First-principles data

Calculations on tetragonal CeHfO4 in P4/nmm (2 + 2 superlattice) with PBE yield a mh* (harmonic average over directions) of 0.901 m0.
Calculations on monoclinic Ga3AlP2SbAs in Pm (2 + 2 superlattice) with PW91 yield a mh* (harmonic average over directions) of 0.175 m0.
Calculations on tetragonal Mg4SSe2Te in I-42m with PBE yield a mh* (harmonic average over directions) of 0.621 m0.
Calculations on trigonal YLuO3 in P3m1 (1 + 1 superlattice) with PBE yield a mh* (harmonic average over directions) of 0.838 m0, a Voigt–Reuss–Hill shear modulus of 40.56 GPa, a Hill-averaged Young's modulus of 111.4 GPa, a highest zone-center phonon frequency of the computed cell of 502.3 cm-1, a Voigt-Reuss-Hill Poisson ratio ν_VRH of 0.373 and a polycrystalline longitudinal sound velocity of 5.056 km/s.
With PBEsol, we obtain for tetragonal GaBP2O8 in P-4 (1 + 1 superlattice) (remark: doubtful) a mh* (harmonic average over directions) of 5.545 m0.
With PBE, we obtain for monoclinic Cd3ZnS2Te2 in Pm (remark: doubtful: the gap is so narrow that the bands may be inverted) a mh* (harmonic average over directions) of 0.141 m0.
Calculations on orthorhombic In2Al2SbAsP2 in Pmm2 (1 + 1 superlattice) with RPBE (remark: doubtful) yield a mh* (harmonic average over directions) of 0.382 m0.
With PBEsol, we obtain for tetragonal MgGeAsP in P-4 (2 + 2 superlattice) a mh* (harmonic average over directions) of 0.206 m0.
Calculations on SnPbSTe in Pm (1 + 1 superlattice) with PBE (remark: doubtful) yield a mh* (harmonic average over directions) of 0.149 m0.
With PBEsol, we obtain for monoclinic InZnSiN3 in Cc a mh* (harmonic average over directions) of 0.806 m0.
Calculations on Th2N2BrCl in P21/m (2 + 2 superlattice) with r2SCAN+SOC yield a mh* (harmonic average over directions) of 1.170 m0.
With SCAN, we obtain for trigonal HgZnSSe in P3m1 a mh* (harmonic average over directions) of 0.168 m0.
With PBEsol, we obtain for tetragonal CsSc2CAs in P4mm (remark: doubtful) a mh* (harmonic average over directions) of 0.970 m0.
Calculations on orthorhombic Y4AlInN6 in Pmmn (2 + 2 superlattice) with PBE yield a mh* (harmonic average over directions) of 0.444 m0.
Calculations on hexagonal yttrium scandate (YScO3) in P63/mmc with PBE (remark: doubtful) yield a mh* (harmonic average over directions) of 1.412 m0.
Calculations on tetragonal Cd2MgZnTe4 in I-4 (1 + 1 superlattice) with PBE yield a mh* (harmonic average over directions) of 0.233 m0.
Calculations on trigonal lanthanum yttrium oxide (LaYO3) in P-3m1 (2 + 2 superlattice) with PBEsol (remark: doubtful) yield a mh* (harmonic average over directions) of 3.399 m0.
Calculations on cubic AlLaO3 in Pm-3m with mBJ (remark: doubtful) yield a mh* (harmonic average over directions) of 1.740 m0.
With rev-vdW-DF2, we obtain for monoclinic Sn2Pb2SSe3 in Pm (2 + 2 superlattice) a mh* (harmonic average over directions) of 0.212 m0.
With PBEsol, we obtain for Sn2Pb2S2SeTe in Pm (2 + 2 superlattice) (remark: doubtful: the gap is so narrow that the bands may be inverted) a mh* (harmonic average over directions) of 0.207 m0.
With r2SCAN+D4, we obtain for orthorhombic In3AlAs4 in Amm2 a mh* (harmonic average over directions) of 0.068 m0.
With PBEsol, we obtain for orthorhombic CdZnSeS in Pmm2 (3 + 3 superlattice) a mh* (harmonic average over directions) of 0.269 m0.
With revPBE, we obtain for B4AsPSb2 in R3m (1 + 1 superlattice) a mh* (harmonic average over directions) of 0.238 m0.
With PBEsol, we obtain for monoclinic Mg2SnGeO6 in Cm (1 + 1 superlattice) (remark: doubtful) a mh* (harmonic average over directions) of 4.375 m0.